Simulation summary

Task: estimate the DFT (r2SCAN) result for orthorhombic Hf4Ni3Pt (Pmm2, No. 25) (remark: metallic, and in good metals electrons carry most of the heat).
Answer: K/μ 3.88, longitudinal sound velocity vL 4.11 km s⁻¹, speed of sound (transverse waves) 1.80 km s⁻¹, average sound speed v_avg 2.03 km s⁻¹, Debye temperature (ΘD) 237 K and κL,min 0.66 W/m·K